DFT results

Task: estimate the AM05 result for Mo1 Ni2 Si3 (space group Pmc2$_1$, #26).
Answer: DOS near E$_F$ (about ±0.4 eV) 0.266 states/eV per atom

Q: What does HSEsol give for Mo1 Ta2 Zn1 (space group P4/mmm, #123)?
A: The DOS near E$_F$ (about ±0.4 eV) is 0.327 states/eV per atom.